Calculated properties

Calculations on LiF (I41md) with HSE06 yield a calculated bandgap of 8.36 eV. In the lab, LiF (NaCl structure, Fm-3m) shows a band gap of 13.6 eV.
Calculations on sodium fluoborate (NaBF$_{4}$) (P6$_{2}$22, No. 180) with r2SCAN, of the electrons alone, at long wavelengths yield an optical birefringence of 0.014 and a refractive index (RI) of 1.281. Measurements on NaBF4 (ferruccite) find a refractive index of 1.3012 (at 589 nm, orthorhombic).
Calculations on the barium beryllium chloride BaBeCl$_{4}$ (I-4, No. 82) with r2SCAN+rVV10 yield a V/N of 23.2 A^3/atom.
With optB86b-vdW, we obtain for the thallium indium chloride Tl$_{3}$In$_{2}$Cl$_{7}$ (P-1, No. 2) a ΔH$_{f}$ of -1.13 eV atom⁻¹.
With HSE06, we obtain for the tin fluoride SnF$_{3}$ (R-3, No. 148) a calculated bandgap of 4.48 eV.
With r2SCAN+rVV10, we obtain for alpha-tin(II) selenide (Pnma, No. 62) an average electron effective mass of 0.23 m_0.
Calculations on intermetallic BaBi (P6$_{3}$/mmc, No. 194) with PBE yield a V/N of 45.9 A^3/atom.
With r2SCAN+rVV10, we obtain for rhombohedral germanium monoselenide (R3m, No. 160) a mean effective mass m* of the heavier charge carrier of 0.24 m_0.
Calculations on intermetallic La$_{7}$RePt$_{2}$ (Cmc2$_{1}$, No. 36) with PBEsol yield a net spin moment of 0.00 μB per atom.
With r²SCAN, we obtain for the niobium vanadium nitride Nb$_{2}$VN$_{3}$ (P-62m, No. 189) a maximum local moment m$_{max}$ of 0.39 μB, a spontaneous magnetization of 0.00 T, an unsigned degree of spin polarisation at E$_{F}$ of 0.0 % and a magnetic energy difference ΔE = E$_{other}$ − E$_{FM}$ (lowest-energy other order) of -7.8 meV per magnetic atom.
Calculations on the magnesium scandium sulfide MgSc$_{6}$S$_{8}$ (R3m, No. 160) with r²SCAN yield a mass density of 3.24 g/cc, an energy above the lowest-energy combination of other phases of 20 meV per atom, an atomization energy per atom of 5.41 eV atom⁻¹ and a total DOS at the Fermi energy of 0.29 per eV per atom.
With G0W0@r2SCAN (with r2SCAN's spin-orbit coupling added), we obtain for In2 S3 Se1 Zn1 (P2$_{1}$/m, No. 11) a smallest direct bandgap in single-shot GW (G₀W₀) with spin–orbit effects of 2.39 eV and a calculated energy difference between the lowest direct and fundamental quasiparticle gaps (G₀W₀ including spin–orbit coupling) of 0.00 eV.
Calculations on Al1 Br3 Cl4 Te1 (R3, No. 146) with r2SCAN+D4 yield an energy above the lowest-energy combination of other phases of 23 meV per atom.
Calculations on divanadium hydride (V$_{2}$H) (P4$_{2}$/nnm, No. 134) (element: H) with PET-MAD, harmonic (on a structure that the potential relaxed and DFT didn't) yield a lowest Γ-point optical phonon frequency from a machine-learned potential (negative if imaginary) of 171 cm^-1, an ω$_{max}$(Γ) (MLIP, no LO-TO splitting) of 1612 cm^-1, a lowest phonon frequency at cell-doubling wavevectors from a machine-learning potential (negative if imaginary) of 94 cm^-1, a most negative phonon frequency (MLIP, 0 if no imaginary modes) of 0 cm^-1, a highest phonon wavenumber calculated with a machine-learning force field of 1639 cm^-1 and a mean phonon frequency ⟨ω⟩ (MLIP) of 620 cm^-1.
Calculations on cubic perovskite KPaO$_{3}$ with an independent-particle absorption spectrum (r2SCAN, shifted to HSE06's gap) (remark: by direct transitions alone, 0.80 eV above the indirect gap) yield an absorption onset (α = 1 μm⁻¹) of 5.82 eV.
With r²SCAN, we obtain for NiAuAl4 (I41/amd) a net spin moment of 0.00 μB per atom.